DFT results

Calculations on Gd7Pd3 (P63mc) with r2SCAN yield a width of the energy range where the principal components of Re ε differ in sign of 0.00 eV and a mean imaginary part of the interband dielectric function from 800 to 2500 nm of 37.
With r2SCAN, we obtain for LaYPd<sub>5</sub>Ga<sub>2</sub> (No. 123) a width of the energy range where the principal components of Re ε differ in sign of 0.00 eV and a mean imaginary part of the interband dielectric function from 800 to 2500 nm of 31.